DFT results

| Crystal | Space group | Case | Functional | Remark | Top optical phonon [cm-1] |
|---|---|---|---|---|---|
| ordered PbTi0.5Zr0.5O3 | I4mm, no. 107 | - | DFT-PBEsol | without LO-TO splitting | 801 |
| MgGeN2 | P3m1 | +6.75% shear strain between [1-100] and [0001] | DFT-PBE | without LO-TO splitting | 794 |
| WS2 | - | sheet, +3% biaxial strain in its plane | revPBE | without LO-TO splitting | 407 |
| rutile WO2 | P4_2/mnm, no. 136 | - | DFT (LDA) | without LO-TO splitting | 773 |